DFT results

HSE06 hybrid DFT gives germanium at the silicon position in 4H-SiC (4H structure, h site of the Si sublattice, charge-neutral defect) an on-site spring constant k_min of germanium in the most compliant direction of 25.5 eV/Å², an on-site force constant of Ge along the intermediate principal axis of 26.3 eV/Å² and a Ge self-force constant along the stiffest principal axis of 26.3 eV/Å².

DFT (PBEsol) gives germanium at the gallium position in zinc indium gallium oxide (ZnInGaO4) in R3m (ordered model, q = +1) an on-site spring constant k_min of germanium in the most compliant direction of 24.2 eV/Å², an on-site force constant of Ge along the intermediate principal axis of 29.9 eV/Å² and a Ge self-force constant along the stiffest principal axis of 29.9 eV/Å².

DFT (PBEsol) gives germanium at the phosphorus position in gallium phosphide (GaP) (charge state -1) an onsite force constant Φ_ii of the germanium atom along any direction of 13.0 eV/Å².

r2SCAN meta-GGA gives germanium at the aluminum position in zincblende AlP in F-43m (charge state +1) an onsite force constant Φ_ii of the germanium atom along any direction of 13.2 eV/Å².

HSE06 hybrid DFT gives germanium at the aluminum position in aluminum antimonide (AlSb) (charge state +1) (remark: its small supercell probably lowers the symmetry) an on-site spring constant k_min of germanium in the most compliant direction of 9.7 eV/Å², an on-site force constant of Ge along the intermediate principal axis of 9.8 eV/Å² and a Ge self-force constant along the stiffest principal axis of 9.8 eV/Å².

DFT (PBEsol) gives Ge on Ga's site in zinc-blende GaSb in F-43m (charge +1) (remark: the host's gap nearly or wholly closes in this functional) an onsite force constant Φ_ii of the germanium atom along any direction of 8.8 eV/Å².